Computed values

We ran r2SCAN meta-GGA on Ga2BaTe4 in Cccm (at the lattice parameters of SrGa2Te4) and found that its average nearest-neighbour interatomic distance is 2.750 angstrom and its average Ba-site bond length (8 nearest neighbors) is 3.526 angstrom.
We ran r2SCAN meta-GGA on In5GaP2As4 in P4mm and found that its unit cell dimension a is 3.951 angstrom, its length of lattice vector c is 16.68 angstrom, its density is 6.409 g/cc, its average nearest-neighbour interatomic distance is 2.703 angstrom, its d_min(P–first shell) is 2.671 angstrom and its maximum distance from P to its first-shell neighbors is 2.794 angstrom.
We ran r2SCAN meta-GGA on Pd3Fe5Cr2 in P2/m (applied [001]–[010] shear of +1.12%) (remark: doubtful: the cells may be in different spin or electronic states, so their differences needn't come from the stated change) and found that its average DOS within approximately ±0.2 eV of the Fermi level is 0.796 states/eV per atom, its near-EF spin polarization is -1.33 %, its maximum site-projected spin moment is 3.192 μB and its E_strain is 139.7 meV per atom.
We ran HSE06 hybrid DFT on SnSb3 in Pmm2 and found that its calculated band gap Eg is 0.0 eV.
When Co3Rh2 in Fmmm (P = 10 GPa) is calculated with r2SCAN meta-GGA, the total magnetic moment per atom is 1.4 μB per atom.
When Al4Cr3 in I4/mmm is calculated with DFT-LDA (remark: doubtful: it includes the strain energy of another functional's geometry), the E_f is -0.1 eV/atom.
We ran DFT (PBEsol) on Cr11Si5 in Pm-3m (remark: doubtful) and found that its lowest ω_opt(Γ) (< 0 if imaginary) is 121.5 cm⁻¹.
We ran rev-vdW-DF2 on Ga2SeS in P21/m and found that its average volume per atom is 23 Å^3/atom.
We ran PET-OMat-S (machine-learned potential) on VZn2Se4 in I-4 ((001) plane strained biaxially by +1.2%) and found that its E_strain is 1.003 meV per atom and its half-trace of the in-plane stress tensor (compression negative) is 0.531 GPa.
We ran r2SCAN meta-GGA on silver antimony sulfide in Pnma ((010) plane strained biaxially by +1%) and found that its CBM effective mass is 0.36 m₀.
We ran HSE06 hybrid DFT on Li2RbCsSiO4 in P-1 and found that its calculated direct band gap is 6.008 eV.
We ran PET-OMat-S (machine-learned potential) on In2Al5As4Sb3 in R3m (-0.75% uniaxial strain along [0001]) and found that its E_strain is 0.476 meV per atom and its applied uniaxial stress (σ > 0 for tension) is -0.708 GPa.